DFT results

[DFT-PBEsol] TiGeSiN4 in Pm, No. 6: calculated band gap = 1.9 eV
[PET-MAD-S 1.6 (machine-learned potential)] Pt2AgZn in Pmmm, No. 47: modulus of rigidity (Hill average) = 41.15 GPa, E_VRH = 113.5 GPa, Poisson's ratio ν_H in the Hill approximation = 0.379, longitudinal acoustic velocity (polycrystalline average) = 3.726 km/s, speed of sound (shear waves, polycrystal) = 1.644 km/s, Debye temperature from elastic wave velocities = 222.2 K
[DFT-PBE] Si2CO6 in C222: calculated band gap = 6.0 eV
[DFT-r2SCAN] SiSI2 in C2/m, +1.5% uniaxial strain along [010]: calculated band gap = 0.0 eV
[mBJ] HgZnPI in Pmm2, +1% biaxial strain in the (001) plane (remark: doubtful): hole conductivity effective mass (directional harmonic mean) = 2.424 m_e
[rev-vdW-DF2] SnGeSe2 in Pmn21, No. 31: hole conductivity effective mass (directional harmonic mean) = 0.225 m_e
[DFT-PBE] Mn2ReCSn in P4/mmm, +1% biaxial strain in the (001) plane, other dimensions held: net magnetic moment μ = 0.5 μB per atom
[DFT-PBEsol] VTiCN in P4/mmm, No. 123, +1% axial strain in the [001] direction: mean transverse strain ε_trans = -0.195 %
[DFT-PBEsol] Mg3SiGe2N6 in P31c, No. 159: volumetric mass density = 3.945 g cm⁻³, average distance from each atom to its closest neighbor = 1.820 Å, unit cell dimension a = 5.487 Å, c-axis lattice parameter = 10.67 Å
[DFT-r2SCAN] NaAlSSe in R3m: calculated band gap = 1.5 eV
[DFT-PBEsol] MgCdSn2O6 in R3, -0.5% biaxial strain in the (0001) plane: unit cell dimension a = 5.371 Å, c-axis lattice parameter = 14.49 Å, volumetric mass density = 6.469 g cm⁻³, average distance from each atom to its closest neighbor = 2.067 Å, d_min(Mg–first shell) = 2.077 Å, maximum first-shell bond length around magnesium = 2.192 Å
[DFT-r2SCAN] Ru2Si in Pnma: DOS near E_F (about ±0.4 eV) = 0.728 states/eV per atom
[rev-vdW-DF2] ZrTaC2 in R-3m, No. 166, +2.4% axial strain in the [0001] direction: DOS near E_F (about ±0.2 eV) = 0.284 states/eV per atom, Fermi-surface average of v_F = 7.342 10⁵ m/s, strain energy = 9.260 meV/atom, uniaxial tensile stress (negative in compression) = 10.47 GPa
[HSE06@PBE] Ta2O5 (tantalum(V) oxide) in Cmmm, No. 65, +1% biaxial strain parallel to (100): calculated band gap = 4.0 eV [measured: Ta2O5 (phase not stated): band gap 4.0 eV (n-type)]
[r2SCAN+D3(BJ)] Nb2WMoSe8 in Pmm2, No. 25, -0.5% biaxial strain parallel to (010): mean atomic volume = 21 Å³ per atom
[PET-OMAD-S (machine-learned potential)] HfZrIn in Ima2: ΔE_f = -0.2 eV per atom
[DFT-PBE] Co3HgC in Pm-3m, No. 221: second-order elastic constant C44 = 83.99 GPa, largest local magnetic moment (spin contribution) = 0.413 μ_B
[DFT-PBE] NbRu in Pm-3m, No. 221, constrained to the HfRu lattice (remark: without LO-TO splitting): maximum zone-center phonon frequency (no LO-TO splitting) = 77 1/cm
[GFN1-xTB (tight binding)] B4As3Sb in Cm, No. 8, -3% biaxial strain parallel to (001): calculated smallest direct gap = 1.515 eV
[DFT-PBE] Na3GdBr6 in R3, No. 146, -0.75% axial strain in the [0001] direction: net magnetic moment μ = 0.7 μB per atom
[DFT (LDA)] GaAlAsSb in Pmm2 (remark: without LO-TO splitting): maximum zone-center phonon frequency (no LO-TO splitting) = 351 1/cm
[PET-OMAD-S (machine-learned potential)] AgGaSeTe in P4/mmm: modulus of rigidity (Hill average) = 23.48 GPa, E_VRH = 63.43 GPa, second-order elastic constant C11 = 100.5 GPa, second-order elastic constant C12 = 84.21 GPa, second-order elastic constant C13 = 34.48 GPa, second-order elastic constant C33 = 131.1 GPa
[DFT-r2SCAN] Al2SeS, isolated sheet: ionization energy = 6.2 eV
[DFT (LDA)] MnAuP in P-62m, No. 189: net magnetic moment μ = 1.0 μB per atom